Relaxed structures from a DFT study of an O vacancy near the interface of amorphous La2O3 on amorphous HfO2

They can include metastable forms and reference structures, such as a clean host or a free molecule. Learned potentials proposed many of the starting structures, and made any amorphous part.

A periodic cell (Hf40La36O133), relaxed in r2SCAN:
209
Lattice="11 0 0 0 11 0 0 0 24.8596" pbc="T T T"
La 1.982 9.169 0.088
La 1.233 4.711 0.299
O 4.451 6.163 0.304
Hf 9.67 7.121 0.347
O 8.296 2.172 0.361
O 0.598 7.353 0.857
La 7.628 10.563 0.921
O 0.715 10.826 0.885
La 4.372 1.953 1.1
O 0.321 3.04 1.499
La 7.585 4.355 1.472
O 8.894 8.532 1.465
O 5.919 8.572 1.592
O 9.493 5.65 1.746
O 2.896 8.55 2.059
O 6.007 0.607 2.26
O 3.719 3.809 2.371
La 4.038 6.023 2.849
La 0.74 0.798 2.977
O 6.373 5.718 3.058
O 3.236 0.838 3.156
La 4.558 9.79 3.224
La 0.767 7.97 3.303
O 9.468 0.154 3.418
La 7.697 7.709 3.423
O 8.137 3.46 3.545
La 10.585 4.29 3.677
O 1.567 5.887 3.773
La 7.533 1.224 4.038
O 0.941 2.59 4.549
La 3.427 2.796 4.533
O 9.731 7.832 4.489
O 6.613 9.435 4.512
O 1.083 10.013 4.483
O 4.264 4.946 5.049
O 3.883 8.195 4.977
O 5.735 2.258 5.294
La 6.592 4.514 5.295
La 9.857 10.072 5.68
O 7.307 6.676 5.82
O 9.966 4.377 5.866
O 8.468 0.919 6.228
La 2.658 10.527 6.219
La 2.581 6.426 6.312
La 5.663 8.251 6.544
O 0.644 7.648 6.565
La 9.575 6.557 6.663
O 2.779 1.95 6.765
La 0.411 2.651 6.916
O 5.095 10.493 7.13
O 0.553 10.916 7.177
La 6.562 1.256 7.457
O 1.628 4.573 7.629
O 9.118 8.824 7.66
O 3.046 8.806 7.815
O 6.432 3.61 7.878
O 4.306 5.894 7.865
La 3.897 3.537 8.199
La 0.646 8.918 8.522
O 9.504 5.919 9.004
O 5.882 8.111 9.109
O 0.274 2.493 9.362
La 4.361 10.043 9.399
O 4.508 1.445 9.503
O 7.326 0.16 9.601
La 7.579 4.761 9.59
La 8.024 8.893 9.687
La 0.617 5.037 9.896
O 1.732 7.124 9.947
La 4.018 6.665 9.97
O 2.073 10.407 10.007
La 9.619 0.93 10.254
O 2.861 4.062 10.291
O 10.219 9.575 10.428
La 2.054 1.549 10.607
O 8.451 2.961 10.571
O 5.775 4.114 11.212
La 6.176 1.789 11.319
O 3.915 8.619 11.549
La 1.339 8.82 11.732
O 8.049 5.559 11.972
O 0.001 1.441 12.166
O 7.497 9.28 12.212
O 3.748 1.627 12.296
O 4.431 5.954 12.34
O 10.837 7.043 12.299
O 8.376 1.002 12.414
O 0.962 4.622 12.38
La 3.204 3.932 12.701
La 9.406 3.285 12.885
Hf 6.323 5.108 12.931
La 8.725 7.516 13.07
O 1.868 10.588 13.241
Hf 4.269 7.757 13.332
O 7.093 3.2 13.44
O 5.879 0.655 13.597
O 2.279 7.438 13.551
Hf 7.714 10.644 13.614
O 6.264 7.149 13.674
Hf 0.79 6.131 13.787
Hf 0.234 0.536 13.989
Hf 3.614 0.455 13.982
O 9.739 9.979 14.053
O 1.713 1.972 14.412
O 4.334 9.534 14.391
O 5.165 4.403 14.512
O 10.589 4.615 14.672
O 2.317 4.89 14.837
O 10.128 2.036 14.863
O 7.91 5.783 14.888
Hf 6.213 2.279 15.015
O 10.345 7.312 14.966
O 4.181 2.02 15.074
O 7.636 9.001 15.361
O 7.693 0.782 15.538
O 4.47 7.154 15.476
Hf 1.012 3.365 15.625
Hf 6.566 7.097 15.767
Hf 9.762 9.005 16.028
O 2.801 10.887 15.977
Hf 4.009 4.775 16.137
O 0.06 10.83 16.077
Hf 9.5 5.561 16.174
Hf 3.998 9.119 16.39
O 5.273 0.198 16.502
Hf 9.315 1.515 16.778
O 2.727 3.328 16.801
O 5.367 3.076 16.899
O 0.384 5.8 16.911
O 8.685 7.266 17.031
Hf 6.884 10.293 17.062
Hf 3.75 1.52 17.195
O 10.767 2.974 17.201
O 5.917 5.584 17.188
O 2.299 8.373 17.181
O 5.817 8.502 17.206
O 8.872 10.43 17.42
Hf 1.473 10.3 17.544
O 3.343 5.999 17.618
O 10.877 8.899 17.743
Hf 7.059 3.71 17.839
O 8.716 4.905 17.974
O 1.85 1.307 18.085
O 7.825 1.809 18.185
Hf 1.439 6.621 18.306
O 3.563 10.306 18.262
Hf 4.84 6.254 18.949
O 10.116 1.071 18.976
O 1.457 4.56 19.035
O 6.305 10.324 19.005
Hf 0.643 2.679 19.117
O 4.622 1.694 19.158
Hf 8.902 6.521 19.184
O 8.511 8.502 19.252
Hf 9.88 10.014 19.317
O 6.865 6.518 19.616
O 0.94 10.294 19.57
O 10.862 6.954 19.681
O 7.065 3.43 19.848
O 4.483 4.564 19.833
Hf 4.512 10.791 19.95
O 2.764 6.654 20.103
O 4.807 7.955 20.068
Hf 6.707 8.614 20.157
Hf 8.462 1.875 20.318
O 9.989 3.283 20.288
O 1.768 2.627 20.832
Hf 5.289 2.847 20.785
Hf 2.459 4.693 20.842
O 8.55 10.79 20.78
O 3.189 9.656 21.169
O 9.073 5.843 21.277
O 10.361 9.118 21.257
O 5.785 9.954 21.422
O 0.669 5.22 21.521
Hf 1.25 9.941 21.477
O 6.742 1.685 21.621
O 4.156 1.059 21.667
Hf 3.64 7.645 21.844
O 7.595 7.942 21.811
Hf 10.829 7.03 21.938
O 3.769 3.512 22.029
Hf 10.13 4.04 22.262
O 6.153 4.24 22.307
O 9.113 2.202 22.398
O 1.559 8.116 22.428
Hf 7.383 5.941 22.512
Hf 8.594 9.579 22.53
O 3.009 5.851 22.613
O 1.108 0.446 22.678
O 5.407 6.685 22.688
Hf 2.509 2.018 22.801
Hf 5.016 10.707 23.134
O 0.67 3.135 23.351
O 8.421 4.39 23.434
O 9.725 8.099 23.385
Hf 7.284 2.564 23.481
Hf 4.538 4.772 23.618
O 10.61 5.748 23.664
O 4.133 8.816 23.662
O 6.721 9.435 23.851
O 9.091 10.75 23.964
O 3.376 0.574 24.131
O 6.076 0.989 24.194
O 3.094 3.39 24.367
O 7.448 6.627 24.462
La 10.501 1.447 24.562
Hf 5.709 7.75 24.661
O 5.871 3.625 24.771

A periodic cell (Hf40La36O133, charge +1, net moment 1 μB), relaxed in r2SCAN:
209
Lattice="11 0 0 0 11 0 0 0 24.8596" pbc="T T T"
La 1.993 9.16 0.104
O 8.303 2.164 0.347
La 1.233 4.702 0.312
O 4.452 6.156 0.309
Hf 9.672 7.114 0.353
O 0.599 7.349 0.856
La 7.636 10.558 0.924
O 0.717 10.816 0.886
La 4.374 1.945 1.104
O 0.324 3.027 1.497
La 7.585 4.349 1.472
O 8.894 8.523 1.466
O 5.923 8.571 1.597
O 9.505 5.632 1.736
O 2.904 8.535 2.067
O 6.013 0.604 2.253
O 3.72 3.805 2.369
La 4.037 6.02 2.852
La 0.739 0.795 2.977
O 3.239 0.836 3.147
O 6.375 5.714 3.058
La 4.561 9.789 3.23
La 0.765 7.97 3.307
O 9.465 0.146 3.412
La 7.694 7.71 3.429
O 8.138 3.455 3.541
La 10.584 4.288 3.676
O 1.568 5.887 3.777
La 7.535 1.219 4.039
O 0.941 2.589 4.546
La 3.427 2.793 4.529
O 9.731 7.829 4.491
O 6.611 9.437 4.517
O 1.085 10.014 4.487
O 3.881 8.197 4.982
O 4.264 4.939 5.054
O 5.736 2.255 5.299
La 6.598 4.513 5.285
La 9.86 10.072 5.679
O 7.307 6.675 5.818
O 9.959 4.378 5.863
O 8.476 0.924 6.229
La 2.659 10.527 6.223
La 2.575 6.432 6.299
La 5.662 8.245 6.546
O 0.641 7.654 6.566
La 9.572 6.557 6.659
O 2.775 1.952 6.769
La 0.402 2.649 6.903
O 5.098 10.492 7.136
O 0.554 10.92 7.183
La 6.564 1.256 7.45
O 1.621 4.581 7.624
O 9.117 8.829 7.661
O 3.048 8.803 7.824
O 6.43 3.612 7.887
O 4.307 5.905 7.858
La 3.906 3.553 8.167
La 0.647 8.921 8.52
O 9.486 5.924 9.008
O 5.887 8.106 9.117
O 0.263 2.506 9.35
La 4.368 10.037 9.396
O 4.501 1.45 9.506
O 7.324 0.167 9.606
La 7.565 4.769 9.587
La 8.027 8.897 9.674
La 0.615 5.041 9.86
La 4.004 6.669 9.96
O 1.722 7.131 9.95
O 2.076 10.41 10.009
La 9.624 0.935 10.24
O 2.874 4.076 10.274
O 10.216 9.589 10.435
La 2.081 1.57 10.537
O 8.44 2.962 10.567
O 5.777 4.089 11.246
La 6.175 1.778 11.303
O 3.917 8.627 11.549
La 1.336 8.838 11.726
O 8.058 5.543 11.998
O 0.014 1.469 12.157
O 7.498 9.299 12.231
O 3.714 1.606 12.299
O 4.442 5.953 12.339
O 10.823 7.068 12.301
O 8.391 1.009 12.418
O 0.966 4.64 12.362
La 3.205 3.928 12.682
La 9.396 3.313 12.845
Hf 6.325 5.093 12.951
La 8.714 7.526 13.055
Hf 4.27 7.755 13.319
O 1.825 10.573 13.29
O 7.112 3.199 13.486
O 2.282 7.439 13.533
O 5.872 0.665 13.608
Hf 7.718 10.664 13.623
O 6.272 7.142 13.686
Hf 0.797 6.132 13.752
Hf 3.575 0.44 13.98
Hf 0.209 0.588 13.963
O 9.734 10.011 14.098
O 1.673 1.993 14.435
O 4.317 9.532 14.391
O 5.141 4.372 14.504
O 10.574 4.641 14.662
O 2.318 4.903 14.829
O 10.069 2.064 14.869
O 7.888 5.74 14.926
Hf 6.153 2.251 15.005
O 10.341 7.337 14.968
O 4.14 2.011 15.068
O 7.612 9.027 15.354
O 4.461 7.142 15.471
O 7.694 0.832 15.578
Hf 1.005 3.406 15.64
Hf 6.552 7.099 15.771
Hf 9.734 9.02 16.038
O 2.776 10.882 15.988
Hf 3.999 4.789 16.127
Hf 9.539 5.672 16.144
O 0.003 10.931 16.148
Hf 3.977 9.11 16.386
O 5.258 0.212 16.485
Hf 9.441 1.396 16.777
O 2.732 3.337 16.805
O 5.394 3.055 16.892
O 0.419 5.77 16.9
O 8.675 7.322 17.014
Hf 6.862 10.294 17.045
Hf 3.743 1.523 17.203
O 10.78 2.942 17.209
O 5.897 5.582 17.185
O 2.286 8.371 17.187
O 5.798 8.504 17.202
O 8.842 10.407 17.455
O 3.338 6.007 17.615
Hf 1.477 10.306 17.566
O 10.876 8.914 17.722
Hf 7.04 3.756 17.886
O 8.722 4.916 17.898
O 1.866 1.304 18.117
O 7.945 1.933 18.101
Hf 1.446 6.613 18.315
O 3.57 10.297 18.265
O 10.148 1.029 18.991
O 1.462 4.558 19.037
Hf 4.818 6.263 18.958
O 6.319 10.331 18.994
Hf 0.652 2.681 19.131
O 4.633 1.69 19.154
Hf 8.904 6.487 19.205
O 8.535 8.462 19.277
Hf 9.899 9.974 19.345
O 6.859 6.502 19.578
O 0.965 10.245 19.584
O 10.862 6.954 19.668
O 7.054 3.441 19.839
O 4.487 4.553 19.819
Hf 4.521 10.788 19.954
O 2.778 6.65 20.097
O 4.815 7.957 20.086
Hf 6.715 8.611 20.146
Hf 8.48 1.864 20.318
O 9.987 3.285 20.27
O 1.769 2.63 20.842
Hf 5.278 2.841 20.796
O 8.551 10.779 20.769
Hf 2.461 4.693 20.85
O 3.21 9.663 21.2
O 9.069 5.834 21.265
O 10.368 9.117 21.277
O 5.812 9.964 21.415
O 0.666 5.221 21.509
Hf 1.266 9.934 21.499
O 6.758 1.69 21.594
O 4.168 1.064 21.664
O 7.579 7.925 21.801
Hf 3.651 7.639 21.864
O 3.77 3.513 22.033
Hf 10.83 7.029 21.951
Hf 10.141 4.033 22.261
O 6.157 4.233 22.303
O 9.12 2.192 22.369
O 1.564 8.107 22.438
Hf 7.385 5.934 22.524
Hf 8.573 9.569 22.535
O 3.009 5.846 22.613
O 1.109 0.451 22.68
O 5.408 6.671 22.697
Hf 2.513 2.016 22.81
Hf 5.016 10.693 23.13
O 0.672 3.133 23.353
O 8.432 4.377 23.425
O 9.694 8.076 23.38
Hf 7.289 2.554 23.476
Hf 4.542 4.765 23.628
O 10.616 5.744 23.656
O 4.14 8.803 23.666
O 6.725 9.421 23.85
O 9.092 10.742 23.956
O 3.38 0.566 24.125
O 6.084 0.979 24.175
O 3.096 3.384 24.37
O 7.445 6.608 24.473
La 10.509 1.435 24.563
Hf 5.714 7.74 24.674
O 5.877 3.614 24.763

A periodic cell (Hf40La36O133, charge +1, net moment 1 μB), relaxed in r2SCAN:
209
Lattice="11 0 0 0 11 0 0 0 24.8596" pbc="T T T"
La 1.996 9.168 0.106
La 1.24 4.708 0.318
O 4.456 6.161 0.31
O 8.307 2.172 0.35
Hf 9.681 7.12 0.355
O 0.607 7.356 0.861
La 7.64 10.56 0.926
O 0.723 10.824 0.888
La 4.382 1.951 1.107
O 0.334 3.032 1.501
La 7.593 4.356 1.475
O 8.898 8.527 1.467
O 5.929 8.575 1.599
O 9.516 5.634 1.733
O 2.91 8.547 2.07
O 6.022 0.608 2.255
O 3.731 3.811 2.372
La 4.049 6.025 2.857
La 0.751 0.8 2.98
O 3.25 0.844 3.146
O 6.387 5.721 3.061
La 4.569 9.795 3.234
La 0.78 7.976 3.315
O 9.479 0.149 3.415
La 7.705 7.716 3.433
O 8.153 3.461 3.543
La 10.595 4.292 3.68
O 1.579 5.89 3.779
La 7.55 1.224 4.036
La 3.44 2.798 4.533
O 9.743 7.837 4.493
O 6.621 9.442 4.52
O 1.101 10.021 4.493
O 0.953 2.594 4.551
O 3.895 8.194 4.984
O 4.277 4.944 5.058
O 5.749 2.257 5.293
La 6.61 4.515 5.29
La 9.875 10.079 5.687
O 7.32 6.678 5.824
O 9.975 4.383 5.869
O 8.49 0.93 6.227
La 2.669 10.532 6.232
La 2.592 6.435 6.305
La 5.674 8.248 6.549
O 0.658 7.662 6.566
La 9.588 6.565 6.659
O 2.789 1.959 6.772
La 0.42 2.655 6.91
O 5.106 10.494 7.137
O 0.568 10.924 7.193
La 6.576 1.258 7.444
O 1.637 4.588 7.633
O 9.129 8.833 7.664
O 3.064 8.802 7.83
O 6.441 3.614 7.879
O 4.318 5.906 7.87
La 3.918 3.554 8.182
La 0.664 8.918 8.53
O 9.513 5.939 9.008
O 5.902 8.109 9.125
O 0.285 2.511 9.358
La 4.385 10.039 9.399
O 4.511 1.451 9.509
O 7.334 0.168 9.595
La 7.585 4.78 9.572
La 8.044 8.903 9.678
La 0.632 5.046 9.866
La 4.015 6.671 9.969
O 1.737 7.144 9.969
O 2.095 10.411 10.015
La 9.639 0.947 10.236
O 2.878 4.062 10.291
O 10.232 9.601 10.435
La 2.096 1.569 10.558
O 8.456 2.975 10.55
O 5.791 4.117 11.206
La 6.194 1.792 11.285
O 3.938 8.634 11.566
La 1.343 8.874 11.746
O 8.063 5.563 11.989
O 0.023 1.482 12.177
O 7.514 9.305 12.25
O 3.735 1.61 12.316
O 10.834 7.103 12.315
O 8.376 1.008 12.365
O 0.981 4.675 12.366
O 4.43 5.941 12.351
La 3.19 3.915 12.713
La 9.426 3.313 12.854
Hf 6.331 5.09 12.92
La 8.721 7.532 13.064
Hf 4.276 7.74 13.321
O 1.863 10.635 13.294
O 7.119 3.202 13.449
O 5.884 0.659 13.597
O 2.284 7.483 13.551
Hf 7.76 10.687 13.616
O 6.283 7.13 13.687
Hf 0.81 6.157 13.757
Hf 3.654 0.395 13.976
Hf 0.241 0.645 14.012
O 9.753 10.021 14.107
O 4.363 9.498 14.414
O 1.578 2.131 14.504
O 5.162 4.347 14.489
O 10.6 4.638 14.669
O 9.884 1.982 14.808
O 2.37 4.982 14.841
O 7.912 5.741 14.941
Hf 6.157 2.272 14.977
O 10.358 7.339 14.986
O 4.138 1.983 15.067
O 7.629 9.012 15.364
O 4.481 7.099 15.476
O 7.629 0.819 15.604
Hf 1.083 3.55 15.76
Hf 6.578 7.105 15.768
Hf 9.744 9.031 16.039
O 2.772 10.872 15.97
Hf 4.064 4.865 16.118
Hf 9.557 5.671 16.148
O 0.006 10.964 16.155
Hf 3.982 9.111 16.408
O 5.217 0.145 16.5
Hf 9.419 1.406 16.749
O 2.827 3.403 16.832
O 5.452 3.029 16.867
O 0.477 5.716 16.877
O 8.708 7.322 17.029
Hf 6.86 10.284 17.043
Hf 3.76 1.531 17.194
O 10.767 2.939 17.194
O 5.921 5.58 17.191
O 2.28 8.374 17.191
O 5.803 8.484 17.212
O 8.843 10.42 17.451
O 3.362 6.038 17.631
Hf 1.482 10.323 17.564
O 10.88 8.939 17.723
Hf 7.066 3.75 17.885
O 8.744 4.923 17.907
O 1.873 1.339 18.081
O 7.958 1.933 18.117
Hf 1.464 6.61 18.317
O 3.552 10.3 18.278
O 10.153 1.04 19.021
O 1.465 4.548 19.032
Hf 4.836 6.267 18.975
O 6.314 10.334 18.993
O 4.641 1.696 19.147
Hf 0.638 2.672 19.143
Hf 8.909 6.5 19.205
O 8.536 8.475 19.277
Hf 9.902 9.989 19.345
O 6.867 6.509 19.592
O 10.871 6.954 19.649
O 0.972 10.272 19.584
O 7.056 3.45 19.841
O 4.486 4.558 19.827
Hf 4.521 10.796 19.956
O 2.773 6.652 20.099
O 4.819 7.96 20.098
Hf 6.72 8.622 20.153
Hf 8.482 1.869 20.323
O 9.982 3.301 20.276
O 1.764 2.627 20.842
Hf 5.282 2.846 20.797
Hf 2.463 4.692 20.849
O 8.548 10.779 20.774
O 3.213 9.668 21.202
O 9.077 5.85 21.27
O 10.375 9.117 21.269
O 5.812 9.974 21.416
O 0.669 5.225 21.505
Hf 1.27 9.941 21.497
O 6.761 1.697 21.597
O 4.171 1.07 21.663
O 7.583 7.935 21.807
Hf 3.652 7.644 21.87
O 3.769 3.514 22.033
Hf 10.837 7.033 21.953
Hf 10.145 4.04 22.265
O 6.158 4.238 22.304
O 9.127 2.198 22.375
O 1.568 8.113 22.439
Hf 7.388 5.941 22.523
Hf 8.583 9.575 22.538
O 3.012 5.848 22.612
O 1.113 0.453 22.685
O 5.411 6.676 22.699
Hf 2.515 2.019 22.816
Hf 5.021 10.699 23.133
O 0.678 3.139 23.355
O 8.435 4.386 23.423
O 9.709 8.086 23.382
Hf 7.293 2.561 23.48
Hf 4.545 4.77 23.629
O 10.625 5.751 23.657
O 4.144 8.808 23.668
O 6.729 9.428 23.851
O 9.097 10.749 23.96
O 3.385 0.573 24.127
O 6.088 0.986 24.177
O 3.102 3.388 24.373
O 7.452 6.616 24.471
La 10.512 1.442 24.568
Hf 5.719 7.745 24.676
O 5.884 3.622 24.765

A periodic cell (Hf40La36O133), relaxed in r2SCAN:
209
Lattice="11 0 0 0 11 0 0 0 24.8596" pbc="T T T"
La 1.98 9.164 0.093
La 1.231 4.701 0.304
O 4.433 6.156 0.295
Hf 9.677 7.116 0.349
O 8.284 2.166 0.361
O 0.597 7.354 0.865
La 7.617 10.552 0.916
O 0.717 10.824 0.876
La 4.372 1.944 1.098
O 8.877 8.524 1.45
O 0.321 3.03 1.495
La 7.587 4.354 1.461
O 5.91 8.563 1.589
O 9.502 5.635 1.73
O 2.901 8.55 2.063
O 6.013 0.6 2.26
O 3.727 3.805 2.361
La 4.042 6.012 2.843
La 0.757 0.796 2.969
O 3.25 0.839 3.127
O 6.382 5.711 3.053
La 4.563 9.789 3.233
La 0.797 7.967 3.329
O 9.488 0.151 3.401
La 7.701 7.709 3.416
O 8.156 3.467 3.538
La 10.598 4.282 3.676
O 1.583 5.872 3.768
La 7.565 1.227 4.015
O 0.969 2.588 4.536
La 3.455 2.781 4.529
O 9.737 7.841 4.468
O 6.617 9.425 4.514
O 1.106 10.024 4.479
O 4.285 4.947 5.037
O 3.879 8.201 4.992
O 5.764 2.264 5.271
La 6.609 4.511 5.278
La 9.876 10.073 5.689
O 7.326 6.663 5.812
O 9.996 4.374 5.867
O 8.49 0.922 6.202
La 2.657 10.468 6.239
La 2.606 6.402 6.316
O 0.679 7.676 6.508
La 9.606 6.567 6.628
La 5.684 8.23 6.552
O 2.821 1.927 6.736
La 0.473 2.625 6.901
O 5.075 10.461 7.128
O 0.57 10.876 7.189
La 6.567 1.233 7.419
O 1.657 4.558 7.632
O 9.104 8.836 7.652
O 3.069 8.706 7.849
O 4.329 5.849 7.879
O 6.461 3.54 7.958
La 3.903 3.508 8.242
La 0.651 8.846 8.543
O 9.593 6.031 8.955
O 5.919 8.119 9.108
O 0.473 2.403 9.316
La 4.365 9.979 9.389
O 7.393 0.242 9.539
O 4.463 1.389 9.541
La 7.688 4.824 9.578
La 8.057 8.94 9.693
La 0.567 4.953 9.904
La 3.97 6.634 9.966
O 1.695 7.1 10.007
O 2.091 10.34 10.01
La 9.694 1.002 10.189
O 2.892 4.076 10.343
O 10.24 9.624 10.403
O 9.054 3.333 10.532
La 2.125 1.47 10.675
O 5.885 4.087 11.161
La 6.12 1.772 11.293
O 3.928 8.605 11.566
O 7.912 5.857 11.815
La 1.312 8.867 11.772
O 8.343 1.177 12.152
O 0.075 1.372 12.198
O 4.434 5.91 12.334
O 10.799 7.109 12.35
O 7.62 9.523 12.316
O 3.837 1.644 12.357
O 0.938 4.659 12.398
La 3.159 3.931 12.757
La 9.573 3.272 12.881
Hf 6.368 5.134 12.859
La 8.681 7.67 13.097
O 2.007 10.711 13.232
Hf 4.251 7.711 13.32
O 7.196 3.295 13.418
O 5.992 0.717 13.593
O 2.249 7.482 13.564
Hf 8.007 10.956 13.624
O 6.25 7.181 13.678
Hf 0.756 6.168 13.796
Hf 3.832 0.359 13.988
Hf 0.37 0.596 14.106
O 9.854 9.911 14.084
O 4.415 9.442 14.427
O 5.186 4.362 14.471
O 9.589 1.58 14.582
O 1.353 2.266 14.611
O 10.602 4.59 14.712
O 2.391 5.027 14.866
O 7.912 5.814 14.869
Hf 6.222 2.405 14.955
O 10.342 7.281 15.021
O 4.149 1.975 15.073
O 7.663 8.97 15.425
O 4.466 7.061 15.477
O 7.5 0.773 15.655
Hf 6.571 7.12 15.75
Hf 1.125 3.696 15.942
O 2.734 10.855 15.92
Hf 4.115 4.894 16.116
Hf 9.747 8.982 16.056
Hf 9.462 5.539 16.156
O 10.997 10.947 16.159
Hf 3.963 9.094 16.416
O 5.135 0.037 16.503
Hf 9.27 1.452 16.702
O 5.443 3.034 16.857
O 2.9 3.432 16.87
O 0.444 5.679 16.887
Hf 6.841 10.257 17.034
O 8.72 7.243 17.067
Hf 3.759 1.523 17.172
O 10.693 2.908 17.153
O 5.941 5.576 17.19
O 2.243 8.363 17.186
O 5.773 8.447 17.223
O 8.832 10.425 17.44
O 3.354 6.042 17.641
Hf 1.455 10.329 17.551
Hf 7.085 3.685 17.843
O 10.864 8.922 17.752
O 1.849 1.362 18.034
O 8.735 4.89 17.981
O 7.875 1.826 18.189
Hf 1.445 6.621 18.309
O 3.498 10.294 18.278
O 1.431 4.51 19.006
Hf 4.85 6.247 18.964
O 6.269 10.31 18.99
O 10.111 1.052 19.071
O 4.622 1.684 19.136
Hf 0.586 2.634 19.151
Hf 8.892 6.509 19.187
O 8.497 8.49 19.26
Hf 9.863 10.007 19.332
O 6.86 6.505 19.629
O 0.937 10.312 19.575
O 10.859 6.938 19.653
O 4.464 4.555 19.833
O 7.048 3.419 19.854
Hf 4.488 10.784 19.944
O 2.72 6.641 20.095
O 4.793 7.933 20.087
Hf 6.695 8.617 20.158
Hf 8.446 1.862 20.327
O 9.951 3.298 20.296
O 1.73 2.599 20.829
Hf 5.274 2.836 20.781
Hf 2.438 4.67 20.822
O 8.506 10.758 20.788
O 3.173 9.643 21.169
O 9.068 5.849 21.286
O 10.354 9.103 21.25
O 5.761 9.951 21.412
O 0.653 5.202 21.504
Hf 1.24 9.934 21.48
O 6.722 1.673 21.626
O 4.137 1.051 21.654
O 7.57 7.936 21.816
Hf 10.826 7.016 21.938
Hf 3.622 7.633 21.851
O 3.743 3.497 22.017
Hf 10.117 4.032 22.268
O 6.135 4.23 22.3
O 9.101 2.189 22.402
O 1.548 8.107 22.435
Hf 7.368 5.935 22.508
Hf 8.581 9.562 22.535
O 2.993 5.833 22.598
O 1.094 0.435 22.684
O 5.389 6.672 22.689
Hf 2.494 2.006 22.806
Hf 5.006 10.699 23.127
O 0.661 3.125 23.351
O 8.407 4.384 23.43
O 9.717 8.08 23.379
Hf 7.269 2.556 23.482
Hf 4.523 4.762 23.61
O 10.615 5.739 23.661
O 4.123 8.807 23.654
O 6.707 9.428 23.844
O 9.085 10.736 23.965
O 3.368 0.566 24.123
O 6.066 0.98 24.193
O 3.087 3.378 24.363
O 7.433 6.617 24.458
La 10.489 1.437 24.566
Hf 5.699 7.74 24.659
O 5.864 3.622 24.764
